* low-density amorphous InGaZnO4 (5.24 g/cm³), Ga atom (bonded to 4 O; 2.70 Å from the defect) at interstitial H (charge +1; as a hydroxyl; nearest metals In at 2.6 Å, Zn at 2.6 Å, Ga at 2.7 Å, In at 2.8 Å and Zn at 2.8 Å): r²SCAN (remark: not checked against measurements; a learned potential made the glass; without the cell's charged background, about 0.2 eV higher per unit of positive charge; with the core hole its sign may differ) initial-state Ga 1s core-level binding energy shift relative to the Ga average in the defect-free film -0.10 eV, Ga 1s BE shift (initial state only, same atom, defective minus pristine) -0.02 eV